First-principles data

Task: estimate the DFT-PBEsol result for Bi3SeS3 (P21/m, #11) (remark: doubtful).
Answer: electronic density of states near the Fermi level (within about 0.4 eV) 0.254 states/eV per atom

Task: estimate the DFT-HSE06 result for a neutral Ba vacancy in BaMg2Ag4 (I4/mmm) (28-atom cell).
Answer: electronic density of states near the Fermi level (within about 0.4 eV) 0.320 states/eV per atom

Q: What does DFT-r2SCAN give for NiAu4Zn3 (P4/mmm)?
A: The electronic density of states near the Fermi level (within about 0.4 eV) is 0.417 states/eV per atom.

Task: estimate the DFT-PBEsol result for a platinum substitutional on aluminum in B2 PdAl (6.25% Pt).
Answer: electronic density of states near the Fermi level (within about 0.4 eV) 0.298 states/eV per atom